Calculated properties

K₃V₃O₈ (0001) surface (P3̄m1) / r2SCAN+rVV10 (remark: may be polar) / surface energy: 0.68 J/m2
Ca3SnTe4 (R-3m), (01-18) surface / r2SCAN meta-GGA / surface energy: 0.30 J/m2
SrRh₄As₂ (221) surface (P4₂/mnm) / r2SCAN meta-GGA / surface energy: 1.32 J/m2
Ag₂ZnSnSeS₃ (010) surface (Cm) / r2SCAN meta-GGA / surface energy: 0.43 J/m2
Y₁₆Al₁₅TiO₄₈ (011̄) surface (P1̄) / r2SCAN meta-GGA / surface energy: 1.66 J/m2
PdAlSn (F-43m), (100) surface / r2SCAN meta-GGA / surface energy: 1.12 J/m2
GaAl31Sb16P16 (C2), (101) surface / r2SCAN meta-GGA / surface energy: 0.79 J/m2
dittmarite-type KMnPO₄·H₂O (130) surface / r2SCAN+U+rVV10 / surface energy: 0.60 J/m2